Calculated properties

Q: What does rev-vdW-DF2 give for atomic Ir adsorbed on Ir(211)?
A: The Bader charge on the adsorbate (net) is -0.06 e, the adsorption-induced work function change at a coverage of one adsorbate per 1.09 nm² is -0.12 eV and the highest harmonic vibrational frequency of the adsorbate is 152 1/cm.

Q: What does rev-vdW-DF2 give for H2 adsorbed on Ru(0001) precovered with 2.0 tmm per nm² (1.02 nm² cell, tmm: trimethylenemethane)?
A: The Bader charge on the adsorbate (net) is -0.10 e, the adsorption-induced work function shift Δφ is -0.11 eV and the highest harmonic vibrational frequency of the adsorbate is 2049 1/cm.

Q: What does rev-vdW-DF2 give for W(CO)5 adsorbed on Si-terminated tetragonal WSi2(112)?
A: The Bader charge on the adsorbate (net) is -2.02 e, the adsorption-induced work function change at a coverage of one adsorbate per 1.66 nm² is 0.56 eV and the highest harmonic vibrational frequency of the adsorbate is 2012 1/cm.

Q: What does rev-vdW-DF2 give for Al(C2H5) adsorbed on Al/Ir-terminated IrAl(110)?
A: The Bader charge on the adsorbate (net) is 1.24 e, the adsorption-induced work function change at a coverage of one adsorbate per 1.02 nm² is -0.41 eV and the highest harmonic vibrational frequency of the adsorbate is 2995 1/cm.

Task: estimate the rev-vdW-DF2 result for cyclo[C(CH3)CH2CH2CH2CH2] adsorbed on Rh(111) (remark: some starts fell apart, so it may be short-lived).
Answer: Bader charge on the adsorbate (net) -0.06 e, adsorption-induced work function change at a coverage of one adsorbate per 1.01 nm² -0.88 eV and highest harmonic vibrational frequency of the adsorbate 2990 1/cm

Q: What does r²SCAN+rVV10 give for adsorbed GeH₄ on clean MgO(100) (coverage 0.71 per nm², intact)?
A: The Bader charge on the adsorbate (net, positive for electron loss) is -0.03 e and the vacuum level shift ΔE_vac due to adsorption is -0.03 eV.

Q: What does rev-vdW-DF2 give for Mo(NH₃)F₆ bound to the (001) face of β-Mo₂N terminated by both molybdenum and nitrogen?
A: The Bader charge on the adsorbate (net) is -1.46 e, the adsorption-induced work function change at a coverage of one adsorbate per 1.08 nm² is -0.06 eV and the highest harmonic vibrational frequency of the adsorbate is 3461 1/cm.

Q: What does r²SCAN+rVV10 give for Si2Cl6 adsorbed on bare α-Al2O3(0001) (coverage 0.73 per nm², intact) (remark: at best metastable, as a reacted form is lower in r2SCAN+rVV10)?
A: The Bader charge on the adsorbate (net, positive for electron loss) is -0.01 e and the vacuum level shift ΔE_vac due to adsorption is -0.62 eV.